MgCs3Br5 (I4/mcm, No. 140) | r²SCAN+rVV10 shifted to the HSE06 gap | direct absorption onset at α = 1 μm⁻¹: 5.31 eV | computed absorption onset energy minus bandgap: 0.14 eV | direct absorption onset at α = 10 μm⁻¹: 6.50 eV | linear absorption coefficient (direct transitions, 589 nm): 0.00 per μm | ideal solar cell efficiency for a 0.5 μm thick absorber with direct absorption only: 0.0 %
magnesium telluride (MgTe) (P63/m, No. 176) | r²SCAN+rVV10 shifted to the HSE06 gap | direct absorption onset at α = 1 μm⁻¹: 3.58 eV | computed absorption onset energy minus bandgap: 0.09 eV | direct absorption onset at α = 10 μm⁻¹: 4.13 eV | linear absorption coefficient (direct transitions, 589 nm): 0.00 per μm | ideal solar cell efficiency for a 0.5 μm thick absorber with direct absorption only: 1.0 %
Be2NaK3F8 (P-3m1, No. 164) | r²SCAN shifted to the HSE06 gap | direct absorption onset at α = 1 μm⁻¹: 9.46 eV | computed absorption onset energy minus bandgap: 0.19 eV | direct absorption onset at α = 10 μm⁻¹: 10.31 eV | linear absorption coefficient (direct transitions, 589 nm): 0.00 per μm | ideal solar cell efficiency for a 0.5 μm thick absorber with direct absorption only: 0.0 %
BaN3Br (P21/m, No. 11) | r²SCAN shifted to the HSE06 gap | direct absorption onset at α = 1 μm⁻¹: 5.42 eV | computed absorption onset energy minus bandgap: 0.22 eV | direct absorption onset at α = 10 μm⁻¹: 5.73 eV | linear absorption coefficient (direct transitions, 589 nm): 0.00 per μm | ideal solar cell efficiency for a 0.5 μm thick absorber with direct absorption only: 0.0 %
ordered Rb0.5K0.5Cl (R-3m, No. 166) | r²SCAN+rVV10 shifted to the HSE06 gap | direct absorption onset at α = 1 μm⁻¹: 6.46 eV | computed absorption onset energy minus bandgap: 0.01 eV | direct absorption onset at α = 10 μm⁻¹: 7.22 eV | linear absorption coefficient (direct transitions, 589 nm): 0.00 per μm | ideal solar cell efficiency for a 0.5 μm thick absorber with direct absorption only: 0.0 %
BiBr2Cl (C2/m, No. 12) | r²SCAN shifted to the HSE06 gap with spin–orbit coupling | direct absorption onset at α = 1 μm⁻¹: 2.79 eV | computed absorption onset energy minus bandgap: 0.09 eV | direct absorption onset at α = 10 μm⁻¹: 3.05 eV | linear absorption coefficient (direct transitions, 589 nm): 0.00 per μm | ideal solar cell efficiency for a 0.5 μm thick absorber with direct absorption only: 6.8 %
Tl2SeOF4 (Cmcm) | r²SCAN+rVV10 shifted to the HSE06 gap | direct absorption onset at α = 1 μm⁻¹: 4.48 eV | computed absorption onset energy minus bandgap: 0.02 eV | direct absorption onset at α = 10 μm⁻¹: 5.09 eV | linear absorption coefficient (direct transitions, 589 nm): 0.00 per μm | ideal solar cell efficiency for a 0.5 μm thick absorber with direct absorption only: 0.0 %
InCoKCl6 (C2, No. 5) | r²SCAN+U+rVV10 shifted to the HSE06 gap | direct absorption onset at α = 1 μm⁻¹: 4.57 eV | computed absorption onset energy minus bandgap: 0.12 eV | direct absorption onset at α = 10 μm⁻¹: 5.73 eV | linear absorption coefficient (direct transitions, 589 nm): 0.00 per μm | ideal solar cell efficiency for a 0.5 μm thick absorber with direct absorption only: 0.0 %
CsCaTbCl6 (P312) | r²SCAN+rVV10 shifted to the HSE06 gap (remark: 4f levels left out) | direct absorption onset at α = 1 μm⁻¹: 7.01 eV | computed absorption onset energy minus bandgap: 0.06 eV | direct absorption onset at α = 10 μm⁻¹: 7.09 eV | linear absorption coefficient (direct transitions, 589 nm): 0.00 per μm | ideal solar cell efficiency for a 0.5 μm thick absorber with direct absorption only: 0.0 %
Cs2LiPuI6 (C2/m) | r²SCAN+rVV10 shifted to the HSE06 gap | direct absorption onset at α = 1 μm⁻¹: 3.31 eV | computed absorption onset energy minus bandgap: 0.19 eV | direct absorption onset at α = 10 μm⁻¹: 5.24 eV | linear absorption coefficient (direct transitions, 589 nm): 0.00 per μm | ideal solar cell efficiency for a 0.5 μm thick absorber with direct absorption only: 0.5 %
TcKCl3 (C2/c, No. 15) | r²SCAN+rVV10 shifted to the HSE06 gap | direct absorption onset at α = 1 μm⁻¹: 3.35 eV | computed absorption onset energy minus bandgap: 0.07 eV | direct absorption onset at α = 10 μm⁻¹: 3.64 eV | linear absorption coefficient (direct transitions, 589 nm): 0.00 per μm | ideal solar cell efficiency for a 0.5 μm thick absorber with direct absorption only: 2.0 %
Sr3CaNi2W2O12 (P1) | r²SCAN+U shifted to the HSE06 gap | direct absorption onset at α = 1 μm⁻¹: 4.56 eV | computed absorption onset energy minus bandgap: 0.16 eV | direct absorption onset at α = 10 μm⁻¹: 4.65 eV | linear absorption coefficient (direct transitions, 589 nm): 0.00 per μm | ideal solar cell efficiency for a 0.5 μm thick absorber with direct absorption only: 0.0 %
C6H2N6O2 (P21/c) | r²SCAN+rVV10 shifted to the HSE06 gap | direct absorption onset at α = 1 μm⁻¹: 4.03 eV | computed absorption onset energy minus bandgap: 0.05 eV | direct absorption onset at α = 10 μm⁻¹: 4.22 eV | linear absorption coefficient (direct transitions, 589 nm): 0.00 per μm | ideal solar cell efficiency for a 0.5 μm thick absorber with direct absorption only: 0.0 %
Cu4La4O4Se3S (P4mm, No. 99) | r²SCAN shifted to the HSE06 gap | direct absorption onset at α = 1 μm⁻¹: 2.91 eV | computed absorption onset energy minus bandgap: 0.14 eV | direct absorption onset at α = 10 μm⁻¹: 3.42 eV | linear absorption coefficient (direct transitions, 589 nm): 0.00 per μm | ideal solar cell efficiency for a 0.5 μm thick absorber with direct absorption only: 5.7 %
CoNiMg6O8 (P4/mmm, No. 123) | r²SCAN+U shifted to the HSE06 gap | direct absorption onset at α = 1 μm⁻¹: 4.68 eV | computed absorption onset energy minus bandgap: 0.23 eV | direct absorption onset at α = 10 μm⁻¹: 5.60 eV | linear absorption coefficient (direct transitions, 589 nm): 0.00 per μm | ideal solar cell efficiency for a 0.5 μm thick absorber with direct absorption only: 0.0 %
VRbCs2O4 (P21/m, No. 11) | r²SCAN shifted to the HSE06 gap | direct absorption onset at α = 1 μm⁻¹: 5.53 eV | computed absorption onset energy minus bandgap: 0.08 eV | direct absorption onset at α = 10 μm⁻¹: 5.62 eV | linear absorption coefficient (direct transitions, 589 nm): 0.00 per μm | ideal solar cell efficiency for a 0.5 μm thick absorber with direct absorption only: 0.0 %